Simulation summary

Q: What does DFT (PBEsol) give for a Li_Pd center (site 2 of 2) in Pd2NiAg3Sn2 (Pm, No. 6) (1 out of 8)?
A: The electronic density of states near the Fermi level (within about 0.4 eV) is 0.458 states/eV per atom.

Task: estimate the HSE06 hybrid DFT result for a Ge_Si center (next to 3 Si, 5 Ta and 2 V) in Ta4V2Si5 (C2/c, No. 15) (1 out of 20).
Answer: energy of substitution 0.58 eV

Q: What does r2SCAN meta-GGA give for a Sb_Be center in zinc-blende BeS (F-43m, No. 216) (1 out of 16) (remark: doubtful: the moment doesn't fit the electron count, so bands are partly filled on this k-mesh)?
A: The M_tot per cell is 0.775 μ_B and the highest spin moment of any atom is 0.179 μ_B.

Task: estimate the DFT (PBEsol) result for Pb4SSe3 (C2/m, No. 12).
Answer: volume 27.7 A^3/atom

Task: estimate the HSE06 hybrid DFT result for a neutral V_S center (site 1 of 4) in Sn3PtS6Te2 (Cm, No. 8) (periodic cell with 24 atoms).
Answer: calculated largest energy gap near the Fermi level 0.416 eV and calculated highest occupied to lowest unoccupied eigenvalue gap 0.416 eV

Task: estimate the DFT (PBEsol) result for Pt substituting for Ti in TiRuO3 (P21/m) (1 in 8).
Answer: calculated largest energy gap near the Fermi level 0.337 eV and calculated highest occupied to lowest unoccupied eigenvalue gap 0.187 eV

Q: What does DFT (PBEsol) give for Nb4Co3Ni3Al2 (Pm, No. 6) (remark: doubtful: the cell and its end members may not have kept one structure)?
A: The ΔH_mix relative to Nb2Co3Al (P63/mmc) and Nb2Ni3Al (P63/mmc) is -7.304 meV per atom.

Task: estimate the PET-MAD-S 1.6+D3(BJ) (machine-learned potential) result for CsK2At3 (P-3m1, No. 164).
Answer: volume 52.5 A^3/atom

Task: estimate the DFT (PBEsol) result for YZrPSe(11-20) surface (R3m, No. 160) (5.7 Å thick).
Answer: vacuum work function 3.31 eV

Task: estimate the DFT (PBEsol) result for Cs3Rb2AuBi2 (R-3m, No. 166).
Answer: bulk modulus 14 GPa

Task: estimate the SevenNet-l3i5 (machine-learned potential) result for Sc3Zr2N4 (R-3m).
Answer: E_f -1.67 eV/atom

Q: What does SOGGA give for Li2SeO4 (P4_122, No. 91)?
A: The calculated bandgap is 2.23 eV.

Task: estimate the MS-PBEl result for SrRh2Sn2(101) surface (I4/mmm, No. 139) (12.3 Å thick).
Answer: electronic density of states near the Fermi level (within about 0.2 eV) 0.636 states/eV per atom

Task: estimate the DFT (PBEsol) result for a P_C center in MgLa2CoC (P4/mmm, No. 123) (1 out of 6).
Answer: energy of substitution -1.61 eV

Q: What does DFT (PBEsol) give for Ga2Al2AsSb3 (Cm, No. 8)?
A: The electronic density of states near the Fermi level (within about 0.4 eV) is 0.057 states/eV per atom.

Q: What does HSE06 hybrid DFT give for a C_P center (site 1 of 2) in Y5P4Sb (R-3m, No. 166) (1 out of 12)?
A: The energy of substitution is 3.81 eV.